Simulation summary

PET-OMat-S (machine-learned potential) predicts that hexagonal InGaO₃ (remark: without LO-TO splitting) has a highest phonon wavenumber at q = 0 (without LO–TO splitting) of 626 1/cm.

PET-OMat-S (machine-learned potential) predicts that Ga3AlP2Sb2 in I212121 has a bulk modulus of 57 GPa.

MACE-MPA-0 (machine-learned potential) predicts that WVN₂ in P3m1, no. 156 (remark: without LO-TO splitting) has a highest phonon wavenumber at q = 0 (without LO–TO splitting) of 501 1/cm.

GGA-PBEsol gives cubic scandium nitride (+2.4% biaxial strain parallel to (001)) an electronic density of states near the Fermi level (within about 0.2 eV) of 0.028 states/eV per atom, a strain energy per atom of 17.14 meV atom⁻¹ and an average in-plane stress (tensile positive) of 9.886 GPa.

HSE06@PBE gives silicon carbide in P6₃mc, no. 186 a calculated energy band gap of 2.91 eV. In experiments on SiC (hexagonal, P63mc), the band gap is 3.26 eV.

MACE-MPA-0 (machine-learned potential) predicts that GaGe in F4̄3m, no. 216 has a V/N of 24.3 A^3/atom.

GGA-PBE gives Zr₃Sc in Pm3̄m, no. 221 (in the CeZr₃ lattice) a mean Fermi speed of 2.961 10⁵ m/s, a G_Hill of 32.91 GPa, a VRH Young's modulus of 85.21 GPa, a single-crystal elastic constant C11 of 98.81 GPa, a single-crystal elastic constant C12 of 54.25 GPa and a single-crystal elastic constant C44 of 42.75 GPa.

GGA-PBEsol predicts that Zr₂TiSe₆ in P3̄m1, no. 164 (remark: doubtful: it includes the strain energy of another functional's geometry) has a formation enthalpy of -0.98 eV/atom.